Simulation summary

r²SCAN gives SmRh2Ge2 [I4/mmm] a number of 5d electrons per samarium atom in filled states of 2.1, an EF-referenced center of mass of the occupied Sm 5d partial DOS of -2.81 eV, a number of 4d electrons per rhodium atom in filled states of 8.3, an EF-referenced center of mass of the occupied Rh 4d partial DOS of -3.12 eV, a number of 4s electrons per germanium atom in filled states of 1.3 and an EF-referenced center of mass of the occupied Ge 4s partial DOS of -9.63 eV.
r²SCAN gives ScAu4In [Cmmm] a reflectance trough wavelength of 700 nm and a reflectivity at the dip of 52 %.